Simulation summary

| formula | symmetry | system | theory | result |
|---|---|---|---|---|
| cesium silver gallium chloride (Cs₂AgGaCl₆) | P-3m1, no. 164 | uniaxially strained by +2.4% along [0001] | SCAN | electron band mass 0.78 mₑ |
| ruthenium cobalt nickel silicide (RuCo₂Ni₂Si₁₀) | R3m, no. 160 | external pressure of 4.5 GPa | SCAN | atomic volume 12.7 Å³/atom |